Calculated properties

r²SCAN predicts that an O atom (bonded to 3 Ga at 1.85 to 1.92 Å) (the higher in coupling of 2 such) in amorphous Ga2O3 (defect-free, quenched sample 2) (remark: such values missed their lab check; a learned potential made the glass) has a C_Q(¹⁷O) of 7.02 MHz and a quadrupole asymmetry parameter η of 0.31.
r²SCAN predicts that an O atom (bonded to 2 In and 2 Ga; 2.75 Å from the defect) at interstitial H (charge -1; as H on metal; nearest metals Ga at 1.7 Å, Zn at 1.8 Å, Ga at 2.5 Å, In at 2.9 Å and In at 3.2 Å) in amorphous phase of InGaZnO4 (3 K/ps quench) (remark: such values missed their lab check; a learned potential made the glass; usually not the lowest form at this charge) has a C_Q(¹⁷O) of -1.02 MHz and a quadrupole asymmetry parameter η of 0.49.
LAK on r2SCAN geometries gives an O atom (bonded to 1 In and 2 Ga; 3.34 Å from the defect) at an O vacancy (charge +2; the missing O was bonded to 2 In, 1 Ga and 1 Zn; nearest metals Zn at 2.0 Å, In at 2.2 Å, Ga at 2.3 Å, In at 2.6 Å and Zn at 3.1 Å) in amorphous In-Ga-Zn-O (In:Ga:Zn = 4:2:3) (remark: such values missed their lab check; a learned potential made the glass) a C_Q(¹⁷O) of 6.05 MHz.
HSE06 on r2SCAN geometries predicts that an O atom (bonded to 2 In and 2 Zn; 3.21 Å from the defect) at an O vacancy holding one H (charge +1; as H on metal; the missing O was bonded to 3 In; nearest metals In at 2.1 Å, In at 2.2 Å, In at 2.6 Å, Zn at 3.3 Å and Zn at 3.5 Å) in amorphous In-Ga-Zn-O (In:Ga:Zn = 3:1:2) (remark: such values missed their lab check; a learned potential made the glass) has a C_Q(¹⁷O) of 4.00 MHz.
HSE06 on r2SCAN geometries gives an O atom (bonded to 3 Ga; 3.51 Å from the defect) at interstitial H (charge +1; as a hydroxyl; nearest metals Ga at 2.5 Å, In at 2.7 Å, Ga at 2.8 Å, In at 3.1 Å and Ga at 3.2 Å) in amorphous In-Ga-Zn-O (In:Ga:Zn = 1:4:1) (remark: such values missed their lab check; a learned potential made the glass) a C_Q(¹⁷O) of 6.78 MHz.
r²SCAN gives an O atom (neighbours Ga at 1.84 Å (which has 4 O), Zn at 2.03 Å (4 O), In at 2.22 Å (5 O), Zn at 2.25 Å (4 O); 3.79 Å from the defect) at an O vacancy holding one H (charge -1; as H on metal; the missing O was bonded to 2 In and 2 Zn; nearest metals Zn at 1.6 Å, In at 1.9 Å, Zn at 2.3 Å, In at 2.8 Å and Zn at 3.5 Å) in amorphous In-Ga-Zn-O (In:Ga:Zn = 1:1:2) (remark: such values missed their lab check; a learned potential made the glass; metals trap two of the electrons, and in HSE06 such forms are almost never as stable as charge +1) a C_Q(¹⁷O) of -2.21 MHz and a quadrupole asymmetry parameter η of 0.53.
r²SCAN predicts that an O atom (bonded to 1 In and 2 Ga; 2.46 Å from the defect) at an O vacancy (charge 0; the missing O was bonded to 1 In and 3 Ga; nearest metals Ga at 1.4 Å, Ga at 1.5 Å, Ga at 2.4 Å, In at 2.4 Å and Ga at 3.2 Å) in amorphous In-Ga-Zn-O (In:Ga:Zn = 1:3:2) (remark: such values missed their lab check; a learned potential made the glass) has a C_Q(¹⁷O) of 4.60 MHz and a quadrupole asymmetry parameter η of 0.56.
r²SCAN gives an O atom (bonded to 2 In and 1 Ga at 1.82 to 2.11 Å) in amorphous In-Ga-Zn-O (In:Ga:Zn = 2:2:1) (quenched sample no. 6, free of defects) (remark: such values missed their lab check; a learned potential made the glass) a C_Q(¹⁷O) of 4.97 MHz and a quadrupole asymmetry parameter η of 0.49.